cadmium(II) telluride [F-43m] (fully relaxed (110)[1-10] shear deformation) was studied in RPBE (remark: past the first instability in r2SCAN), where its true shear stress (at 49% shear strain) equals 2.93 GPa, its true shear stress (at 52.5% shear strain) equals 3.08 GPa, its true shear stress (at 56% shear strain) equals 3.14 GPa and its true shear stress (at 59.5% shear strain) equals 3.05 GPa.
an adlayer of NiCp on Al-terminated Ni2Al3(10-11) (slab cell with a surface area of 1.21 nm²) was studied in optB88-vdW//rev-vdW-DF2 (remark: not checked against measurements; a forced packing, past saturation), where its mean formation energy per adsorbate (5.0 per nm², against Ni(s), CH4(g) and H2(g)) equals 5.06 eV.
Within r²SCAN molecular dynamics, the recoil ejection of Mo from the surface of initially bare Mo(100), then modified (added S: 1.3 per nm²) (kick along the outward normal to the Mo atom, which has 9 Mo-Mo and 1 Mo-S bonds to the surface and lies 1.42 Å below the highest atom, 0.79 nm² cell at 0 K, one trajectory after a recoil of 7.485 eV) is found to have a rise of the Mo (at 14.84 fs) of 0.56 Å, a rise of the Mo (at 28.18 fs) of 1.00 Å, a rise of the Mo (at 46.5 fs) of 1.53 Å, a rise of the Mo (at 67.99 fs) of 2.05 Å, a rise of the Mo (at 93.04 fs) of 2.56 Å and a rise of the Mo (at 122.77 fs) of 3.04 Å.
Within r²SCAN+rVV10//rev-vdW-DF2, HCHO(ads) → HCO(ads) + H(ads) on Ru(0001) at a C2H5 precoverage of 5.9 nm⁻² (slab cell with a surface area of 1.02 nm²) (remark: the same calculation in rev-vdW-DF2 missed its lab check on clean surfaces' barriers; the layer rearranges into a higher form than its reference, and a lower one may exist; an adsorbed state may be short-lived) is found to have a reverse activation barrier from the separately adsorbed products of 0.63 eV.
Within r2SCAN, P at an interstitial site (P_i) in dititanium nitride [P4_2/mnm] (kick-out configuration with P on the N site, in equilibrium with 1 bar PH3 and 1 bar H2, provided no compound precipitates) (remark: not checked against measurements; the lowest interstitial has a host atom off its site, which may take a high barrier to reach; in the undisturbed crystal it would dissolve less, bind to vacancies more strongly and perhaps move faster; beyond the dilute limit, so only a formal value) is found to have a log10 of the solubility in P atoms per host atom (800 °C) of -1.6.
Within DD-r²SCAN, a Mg-for-Ti substitution (Mg_Ti) in anatase titania (N↑ − N↓ equivalent to 2 μB at q = +2 and 1 μB at q = +1) (remark: the same atoms are lower as another defect; the host itself traps this carrier about as well) is found to have a transition level above valence band (+2/+1) of 0.79 eV and a transition level below conduction band (+2/+1) of 3.18 eV.
the surface step SiH4* + Cl* → SiH3* + HCl* on the Si-terminated TaSi2(10-12) surface carrying 9.2 preadsorbed Cl per nm² (slab cell with a surface area of 1.53 nm²) was studied in rev-vdW-DF2 (remark: not checked against measurements; the surface itself rearranges; an adsorbed state may be short-lived; the layer rearranges into a higher form than its reference, and a lower one may exist; the layer has a lower arrangement that the search missed; may include a further rebuilding of the surface; the layer is metastable), where its reaction energy (each species adsorbed separately) equals 0.78 eV.
Within r²SCAN+rVV10, a free-standing (0001) film of 4 cation layers cut from hexagonal (P-3m1) La2O3 (indexed on a 3.9 × 3.9 × 6.1 Å cell, 2×2 cell, with 1 × (3 O replaced by 2 N) on each face per 53 Å² cell) (remark: not checked against measurements) is found to have a mean bond length of O bound to 3 cations (at the surface) of 2.34 Å and a mean Bader charge of O bound to 3 cations (at the surface) of -1.37 e.
anatase-type TiO2 with Ti-site co-doping by 4 Zn and 8 Sb per 12 formula units (lowest-energy configuration found, relaxed at zero stress, space group Cm, ideal anatase axes a ≤ b, single domain, clamped, 0 K) was studied in PBEsol (remark: the same calculation in r2SCAN+rVV10 missed its lab check; the gap is narrow, which makes responses unsure), where its permittivity between fields of ±1 MV/cm (along b) equals 12.4, its polarization induced by 1 MV/cm (along b) equals 1.01 μC/cm² and its energy density stored at 1 MV/cm (along b) equals 0.51 J/cm³.
A Ga atom (bonded to 5 O at 1.84 to 2.10 Å) in amorphous Ga2O3 (defect-free, quenched sample 6) was studied in HSE06 on r²SCAN geometries (remark: such values missed their lab check; a learned potential made the glass; the sign means little, as η is near 1), where its quadrupole coupling C_Q of ⁷¹Ga equals -15.7 MHz.
Within r²SCAN+rVV10, a wurtzite Zn0.67Mg0.33O(0001) film sandwiched between N-terminated ZrN(111) electrodes under short-circuit conditions (8-cation-layer film, minority cations ordered in zigzag chains, rocksalt ZrN electrodes strained to the film lattice, monodomain with sharp interfaces, at the contact where P points toward the electrode) (remark: not checked against measurements; an electrode reconstructed) is found to have an areal density of contacts from the film's Zn to the electrode's Zr of 22.0 per nm², a shortest length of contacts from the film's Zn to the electrode's Zr of 3.48 Å, a mean length of contacts from the film's Zn to the electrode's Zr of 3.49 Å, an areal density of contacts from the film's Mg to the electrode's Zr of 11.0 per nm², a shortest length of contacts from the film's Mg to the electrode's Zr of 3.54 Å and a mean length of contacts from the film's Mg to the electrode's Zr of 3.55 Å.
Within B3LYP-D4/C-PCM with no outer waters, aqueous [Y(C4H3O6)(H2O)6] (capped square antiprismatic, singlet, ligand bound by 1 alcohol O and 2 carboxyl O, protonated at alcohol O; ligand, in any protonation state: L-tartrate) is found to have a bond length from Y to the ligand's alcohol O of 2.237 Å, a shortest bond length from Y to the ligand's carboxyl O of 2.353 Å, a longest bond length from Y to the ligand's carboxyl O of 2.400 Å, a shortest bond length from Y to water of 2.464 Å and a longest bond length from Y to water of 2.587 Å.
Ge on Al's site next to interstitial H in wurtzite AlN [P63mc] (charge -1, spin 1/2, about Cs symmetry, nucleus: Al with 4 N at 1.85 to 1.90 Å, 3.18 Å from the atom with the most spin) was studied in HSE06 (remark: this charge is never the stable one; the isotropic part lacks core polarization), where its principal ²⁷Al hyperfine value (smallest in size) equals -5.35 MHz, its principal ²⁷Al hyperfine value (middle in size) equals -5.90 MHz and its principal ²⁷Al hyperfine value (largest in size) equals -6.51 MHz.
Within r²SCAN ΔSCF on r²SCAN+rVV10 geometries, a C atom (in C8H18N2Ni; bonded to 3 H and C; C-C 1.52 Å; one of 4 alike) of the adsorbed product of the step Si-H* + Ni(iPr-amd)2 → Si-Ni(iPr-amd)* + HiPr-amd (iPr-amd = N,N'-diisopropylacetamidinato) on dimerized Si(100) (2×1) with a monolayer of H, one on each dimer atom (surface coverage 0.85 nm⁻²) (remark: its lab check passed, but had no case like this; the product may have lower forms) is found to have a core-level C 1s binding energy (from the vacuum level of the adsorbate-free surface, calibrated to one measured line) of 289.54 eV.
The band of the bend of OH bonded to three Al (the lower in wavenumber of 2 such; one mode per cell) at the reacting site after the step O-SiMe3* + Al2Me6 → O-Al2Me5* + SiMe4 (earlier: SiMe3(NMe2) binds at O-H and loses NMe2 as HNMe2) on hydroxylated α-Al2O3(0001) surface with 15.3 bridging OH groups per nm² (1.4 nm² per periodic cell) was studied in r²SCAN+rVV10 (remark: not checked against measurements; the product may have lower forms; less sure, as it couples to atoms that were held), where its infrared intensity (per cell, field normal to the surface) equals 43 km/mol.
Within PBEsol on HSE06 geometries, a Ta-for-Hf substitution adjacent to a Mg-for-Hf substitution (Ta_Hf–Mg_Hf) in monoclinic hafnium dioxide (charge 0, spin 1/2, about C1 symmetry, nucleus: O with 3 Hf at 2.04 to 2.18 Å, 2.73 Å from the atom with the most spin) (remark: this charge is never the stable one) is found to have an isotropic ¹⁷O hyperfine coupling a of -6.76 MHz, an axial ¹⁷O hyperfine coupling b (A∥ = a + 2b) of -11.6 MHz, a quadrupole coupling eQVzz/h of ¹⁷O of 1.13 MHz and a net spin on the atom (in its Voronoi cell) of 0.073 electrons.
Co on C's site in C [Fd-3m] (charge -2, spin 3/2, about Td symmetry, nucleus: C with 4 C at 1.52 to 1.54 Å, 5.06 Å from the atom with the most spin, mean of 12 alike) was studied in HSE06, where its isotropic ¹³C hyperfine coupling a equals 0.74 MHz, its axial ¹³C hyperfine coupling b (A∥ = a + 2b) equals 0.23 MHz, its net spin on the atom (in its Voronoi cell) equals 0.003 electrons and its net p spin on the atom (in its PAW sphere) equals 0.002 electrons.
The reaction ZnEt2 → ZnEt* + Et* (dissociative adsorption) on bare Cu2O(111) (1.24 nm² cell) was studied in rev-vdW-DF2//r²SCAN+rVV10 (remark: not checked against measurements; includes a rearrangement of the surface; the reference surface relaxed to a lower form), where its adsorption energy before reaction (negative if bound) equals -1.49 eV.
Within LAK on r²SCAN geometries, an O atom (bonded to 2 In and 1 Ga; 3.51 Å from the defect) at interstitial H (charge -1; as a hydroxyl; nearest metals Ga at 2.4 Å, In at 2.5 Å, In at 2.7 Å, In at 2.7 Å and In at 2.8 Å) in amorphous In-Ga oxide (In:Ga = 2:1) (remark: such values missed their lab check; a learned potential made the glass; metals trap two of the electrons, and in HSE06 such forms are almost never as stable as charge +1) is found to have a quadrupole coupling C_Q of ¹⁷O of 2.49 MHz.
The etch step (*Ge)(*Si)(*SiCl)GeCl + Cl(g) → (*Ge)(*SiCl)GeCl2 + *Si• (Cl• breaking the Ge-Si back bond, from the Ge side) on Si0.5Ge0.5(100)-(2×1), with one Cl on each dimer atom (at a site where one Ge atom starts bonded to Cl at 2.16, Si at 2.41, Si at 2.47, Ge at 2.44 Å, 1.22 nm² cell) was studied in r²SCAN+rVV10 (remark: this method missed its lab check on barriers; one random arrangement of the alloy; other bonds change too; semilocal DFT tends to lower or remove radicals' barriers; the saddle may be that of another motion), where its activation barrier (from an intermediate) equals 0.38 eV, its reverse barrier (from an intermediate) equals 1.41 eV and its overall barrier (largest rise from any state to a later one) equals 0.38 eV.
Within r2SCAN, a Zn atom (bonded to 4 O; 2.47 Å from the defect) at interstitial H (charge +1; as a hydroxyl; nearest metals Zn at 2.4 Å, Zn at 2.4 Å, Zn at 2.5 Å, Zn at 2.5 Å and In at 3.0 Å) in amorphous ternary oxide containing indium and zinc in a mole ratio of 1 to 3 (remark: not checked against measurements; a learned potential made the glass; includes a lasting rearrangement of the glass; without the cell's charged background, about 0.2 eV higher per unit of positive charge; with the core hole its sign may differ) is found to have an initial-state Zn 1s binding-energy shift (relative to its element's mean in the defect-free film) of 0.03 eV and an initial-state Zn 1s binding-energy shift (relative to the same atom without the defect) of 0.03 eV.
Within r²SCAN+rVV10, one H2O molecule in a-ZrSiO4 (static structure, most stable location in one simulation box, center-to-nearest-atom distance in undisturbed glass: 2.28 Å, shortest contact: H···O 1.59 Å) (remark: a learned potential made the glass; bonds of the glass change; for the intact gas, which may also react with the glass) is found to have a Bader charge of the molecule of 0.00 e, a longest bond length in the molecule of 1.003 Å, a largest displacement of an atom of the glass of 0.67 Å and a strain energy of the glass of 0.72 eV.
B on N's site next to C on N's site in h-BN [P63/mmc] (at the measured lattice, charge +1, atom: B with 3 B at 1.55 to 1.90 Å and 1 C at 1.68 Å, part of the defect) was studied in r²SCAN ΔSCF (remark: such values missed their lab check, which had only other elements), where its initial-state part of the B 1s shift (relative to the perfect crystal) equals 0.78 eV.
Within TASK, the O_C defect near the polar-face SiO2/4H-SiC interface (Si-coordinated site (CN = 4) in 4H-SiC, d = 0.5 Å from interface 1, (0001) Si face in contact with SiO2) (remark: one site in one model; its depth differs with its charge; the same calculation in HSE06 missed its lab check) is found to have an effective correlation energy U (charge +1) of 0.59 eV.
Within HISS, a V_N–2F complex near the interface of Si3N4 on the polar Al0.25Ga0.75N faces (1.4 Å inside Al0.25Ga0.75N from interface 1, where its (0001) metal face meets Si3N4) (remark: one site in one model; not checked against measurements) is found to have a passivation reaction energy (negative if exothermic) exchanging atoms with F2 molecules (Fermi level at mid-gap of Al0.25Ga0.75N) of -7.68 eV and a passivation reaction energy (negative if exothermic) from 2 HF, releasing H2 (Fermi level at mid-gap of Al0.25Ga0.75N) of -1.60 eV.
The reaction HF(g) → HF(surface, split or whole) on rearranged form of bare monoclinic ZrO2(001), after adsorbing 16.8 HF per nm² (1.07 nm² cell) was studied in r²SCAN+rVV10 (remark: not checked against measurements; a rebuilt layer, which a real surface needn't reach), where its mean reaction energy (from zero up to this coverage) equals -1.54 eV and its mean reaction energy (from 11.2 per nm² up to this coverage) equals -1.03 eV.
a shorted capacitor of tetragonal (P4mm) PbTiO3 (001) between Ir(001) electrodes (16 cation planes thick, ending in TiO2 below and PbO above, fcc Ir strained to fit the film, abrupt single-domain model, polarized away from the top interface, planes counted from the interface that the polarization points away from) was studied in r²SCAN+rVV10 (remark: not checked against measurements), where its mean cation Bader charge in cation plane 7 equals 1.43 e, its mean cation Bader charge in cation plane 8 equals 2.30 e, its mean cation Bader charge in cation plane 9 equals 1.43 e, its mean cation Bader charge in cation plane 10 equals 2.30 e, its mean cation Bader charge in cation plane 11 equals 1.43 e and its mean cation Bader charge in cation plane 12 equals 2.30 e.
Cu_i point defect near the interface of a-SiO2 on a-InGaZnO4 (0.2 Å deep in the amorphous InGaZnO4 measured from interface #2, number of O bonds 4 for charge +3 e and 2 for charge +1 e) was studied in HSE06 (remark: one site in one model), where its net spin moment (charge state +3) equals 0.00 μB, its length of the Cu atom's shortest bond, to O (charge state +3) equals 1.742 Å, its intrinsic atomic orbital (IAO) charge of the Cu atom (charge state +3) equals 1.44 e and its largest Hirshfeld spin of one atom, on Cu (charge state +3) equals 0.21 μB.
An Y-for-Ge substitution (Y_Ge) in α-quartz germanium oxide (charge 0, spin 1/2, about C1 symmetry, nucleus: O with 1 Ge at 1.70 Å and 1 Y at 2.08 Å, 2.87 Å from the atom with the most spin) was studied in HSE06 (remark: a lower, rearranged state exists), where its net p spin on the atom (in its PAW sphere) equals 0.042 electrons.
Within DD-PBE0, a molecule of O2 occupying an interstice in an amorphous oxide of In and Zn in the atomic ratio 1:1 (at a site beside a void where it rests at charge 0 as a triplet O2 molecule, with O bonded to no metal, and O bonded to In at 2.41 Å, In at 2.62 Å, Fermi level at the conduction band minimum, against O2 gas) (remark: a learned potential made the glass; not checked against measurements, and a related check on crystals missed; without dispersion; one site in one model) is found to have a formation energy (charge 0) of 1.40 eV, a formation energy (charge -1) of 0.26 eV and a formation energy (charge -2) of 0.01 eV.
Within HSE06 on r²SCAN geometries, a Zn atom (bonded to 4 O at 1.95 to 1.98 Å) in amorphous Ga-Zn oxide (Ga:Zn = 1:5) (defect-free, quenched sample 4) (remark: such values missed their lab check; a learned potential made the glass) is found to have a quadrupole coupling C_Q of ⁶⁷Zn of 14.6 MHz.
An O atom (bonded to 1 In and 2 Zn; 2.08 Å from the defect) at an O vacancy (charge +2; the missing O was bonded to 1 In and 3 Zn; nearest metals Zn at 2.2 Å, In at 2.3 Å, Zn at 2.3 Å, Zn at 2.9 Å and Zn at 3.7 Å) in amorphous oxide with a metal composition of In:Ga:Zn = 5:1:6 was studied in r2SCAN (remark: not checked against measurements; a learned potential made the glass; includes a lasting rearrangement of the glass; without the cell's charged background, about 0.2 eV higher per unit of positive charge; with the core hole its sign may differ), where its initial-state O 1s binding-energy shift (relative to its element's mean in the defect-free film) equals 0.03 eV and its initial-state O 1s binding-energy shift (relative to the same atom without the defect) equals 0.44 eV.